Computed values

## AgSnGaF6 (P3)
DFT (LDA) results
formation energy: -2.4 eV/atom

## orthorhombic barium vanadium sulfide
DFT-PBEsol results
density of states within about 0.2 eV of the Fermi level: 0.587 states/eV per atom
spin polarisation near the Fermi level: 77.62 %
largest spin moment on one atom: 0.526 μB